Within r2SCAN+U, Cr4OF11 [C2] (at 300 K) is found to have a lattice thermal conductivity within one 100 nm grain (a) of 11 W/(m K), a lattice thermal conductivity within one 100 nm grain (b) of 8.5 W/(m K) and a lattice thermal conductivity within one 100 nm grain (c) of 7.5 W/(m K).
dialuminum trisulfide (Al2S3) [Cc, monoclinic] (at 600 kelvin) was studied in r2SCAN meta-GGA, where its lattice thermal conductivity within one 100 nm grain (a) equals 3.0 W/(m K), its lattice thermal conductivity within one 100 nm grain (b) equals 2.3 W/(m K) and its lattice thermal conductivity within one 100 nm grain (c) equals 4.0 W/(m K).
ordered Mg0.5Hg0.5S [P-4m2, tetragonal] (at 300 kelvin) was studied in r2SCAN meta-GGA, where its lattice thermal conductivity within one 100 nm grain (a) equals 2.5 W/(m K), its lattice thermal conductivity within one 100 nm grain (b) equals 2.5 W/(m K) and its lattice thermal conductivity within one 100 nm grain (c) equals 0.85 W/(m K).
α-strontium dibromide (at 300 kelvin) was studied in r2SCAN+rVV10, where its lattice thermal conductivity within one 100 nm grain (a) equals 0.59 W/(m K), its lattice thermal conductivity within one 100 nm grain (b) equals 0.59 W/(m K) and its lattice thermal conductivity within one 100 nm grain (c) equals 0.47 W/(m K).
BaMo2O4(PO4)2 [P2_1/c, monoclinic] (at 300 kelvin) was studied in r2SCAN meta-GGA, where its lattice thermal conductivity within one 100 nm grain (a) equals 2.7 W/(m K), its lattice thermal conductivity within one 100 nm grain (b) equals 1.5 W/(m K) and its lattice thermal conductivity within one 100 nm grain (c) equals 1.4 W/(m K).
Within r2SCAN+U, CaMg2VF8 [Cmmm] (at 600 K) is found to have a lattice thermal conductivity within one 100 nm grain (a) of 4.1 W/(m K), a lattice thermal conductivity within one 100 nm grain (b) of 3.3 W/(m K) and a lattice thermal conductivity within one 100 nm grain (c) of 5.0 W/(m K).
Within r2SCAN meta-GGA, scheelite-type samarium orthoarsenate (at 600 kelvin) is found to have a lattice thermal conductivity within one 100 nm grain (a) of 3.8 W/(m K), a lattice thermal conductivity within one 100 nm grain (b) of 3.8 W/(m K) and a lattice thermal conductivity within one 100 nm grain (c) of 2.8 W/(m K).
Within r2SCAN+U, pyroxene-type iron metagermanate (at 600 kelvin) is found to have a lattice thermal conductivity within one 100 nm grain (a) of 2.8 W/(m K), a lattice thermal conductivity within one 100 nm grain (b) of 2.4 W/(m K) and a lattice thermal conductivity within one 100 nm grain (c) of 3.6 W/(m K).
Within r2SCAN meta-GGA, CaHfO3 [R-3] (at 600 K) is found to have a lattice thermal conductivity within one 100 nm grain (a) of 3.7 W/(m K), a lattice thermal conductivity within one 100 nm grain (b) of 3.7 W/(m K) and a lattice thermal conductivity within one 100 nm grain (c) of 2.6 W/(m K).
Within r2SCAN meta-GGA, Sr2InNbO6 [P2_1/c, monoclinic] (at 600 kelvin) is found to have a lattice thermal conductivity within one 100 nm grain (a) of 1.9 W/(m K), a lattice thermal conductivity within one 100 nm grain (b) of 1.8 W/(m K) and a lattice thermal conductivity within one 100 nm grain (c) of 1.9 W/(m K).
PbFCl-type praseodymium oxide chloride (at 300 kelvin) was studied in r2SCAN meta-GGA, where its lattice thermal conductivity within one 100 nm grain (a) equals 6.1 W/(m K), its lattice thermal conductivity within one 100 nm grain (b) equals 6.1 W/(m K) and its lattice thermal conductivity within one 100 nm grain (c) equals 1.6 W/(m K).
Within r2SCAN meta-GGA, SrMg2N2 [P-3m1, trigonal] (at 300 kelvin) is found to have a lattice thermal conductivity within one 100 nm grain (a) of 7.6 W/(m K), a lattice thermal conductivity within one 100 nm grain (b) of 7.6 W/(m K) and a lattice thermal conductivity within one 100 nm grain (c) of 4.3 W/(m K).
CrPSe4 [C2/m, monoclinic] (at 300 kelvin) was studied in r2SCAN+rVV10, where its lattice thermal conductivity within one 100 nm grain (a) equals 4.5 W/(m K), its lattice thermal conductivity within one 100 nm grain (b) equals 2.9 W/(m K) and its lattice thermal conductivity within one 100 nm grain (c) equals 0.62 W/(m K).
MnSO3 [R-3] (at 300 K) was studied in r2SCAN+U, where its lattice thermal conductivity within one 100 nm grain (a) equals 1.9 W/(m K), its lattice thermal conductivity within one 100 nm grain (b) equals 1.9 W/(m K) and its lattice thermal conductivity within one 100 nm grain (c) equals 2.2 W/(m K).
Within r2SCAN+rVV10, Sr3P4 [Fdd2] (at 600 K) is found to have a lattice thermal conductivity within one 100 nm grain (a) of 1.1 W/(m K), a lattice thermal conductivity within one 100 nm grain (b) of 0.94 W/(m K) and a lattice thermal conductivity within one 100 nm grain (c) of 1.1 W/(m K).
Within r2SCAN+rVV10, Cs2Li2ThTe4 [C2/m, monoclinic] (at 300 kelvin) is found to have a lattice thermal conductivity within one 100 nm grain (a) of 0.85 W/(m K), a lattice thermal conductivity within one 100 nm grain (b) of 1.3 W/(m K) and a lattice thermal conductivity within one 100 nm grain (c) of 0.67 W/(m K).
BaSrF4 [I41/amd] (at 300 K) was studied in r2SCAN meta-GGA, where its lattice thermal conductivity within one 100 nm grain (a) equals 3.1 W/(m K), its lattice thermal conductivity within one 100 nm grain (b) equals 3.1 W/(m K) and its lattice thermal conductivity within one 100 nm grain (c) equals 3.4 W/(m K).
Within r2SCAN meta-GGA, YTiO3F [C2/m, monoclinic] (at 300 kelvin) is found to have a lattice thermal conductivity within one 100 nm grain (a) of 2.5 W/(m K), a lattice thermal conductivity within one 100 nm grain (b) of 4.8 W/(m K) and a lattice thermal conductivity within one 100 nm grain (c) of 2.2 W/(m K).
SrPtTeO6 [P312, trigonal] (at 600 kelvin) was studied in r2SCAN meta-GGA, where its lattice thermal conductivity within one 100 nm grain (a) equals 4.8 W/(m K), its lattice thermal conductivity within one 100 nm grain (b) equals 4.8 W/(m K) and its lattice thermal conductivity within one 100 nm grain (c) equals 1.7 W/(m K).
NiSb2O4 [P42/mbc] (at 300 K) was studied in r2SCAN+U, where its lattice thermal conductivity within one 100 nm grain (a) equals 2.1 W/(m K), its lattice thermal conductivity within one 100 nm grain (b) equals 2.1 W/(m K) and its lattice thermal conductivity within one 100 nm grain (c) equals 3.0 W/(m K).
CaCuP2O7 [P2_1/c, monoclinic] (at 600 kelvin) was studied in r2SCAN meta-GGA, where its lattice thermal conductivity within one 100 nm grain (a) equals 1.3 W/(m K), its lattice thermal conductivity within one 100 nm grain (b) equals 1.9 W/(m K) and its lattice thermal conductivity within one 100 nm grain (c) equals 1.7 W/(m K).
Sr3Al4O9 [P-1, triclinic] (at 300 kelvin) was studied in r2SCAN meta-GGA, where its lattice thermal conductivity within one 100 nm grain (a) equals 2.0 W/(m K), its lattice thermal conductivity within one 100 nm grain (b) equals 2.4 W/(m K) and its lattice thermal conductivity within one 100 nm grain (c) equals 2.4 W/(m K).
AgSnTeO6 [C2/c] (at 600 K) was studied in r2SCAN meta-GGA, where its lattice thermal conductivity within one 100 nm grain (a) equals 3.6 W/(m K), its lattice thermal conductivity within one 100 nm grain (b) equals 3.0 W/(m K) and its lattice thermal conductivity within one 100 nm grain (c) equals 1.5 W/(m K).
Within r2SCAN+U, vanadium(IV) oxide (VO2) [I4/m, tetragonal] (at 600 kelvin) is found to have a lattice thermal conductivity within one 100 nm grain (a) of 2.7 W/(m K), a lattice thermal conductivity within one 100 nm grain (b) of 2.7 W/(m K) and a lattice thermal conductivity within one 100 nm grain (c) of 7.0 W/(m K).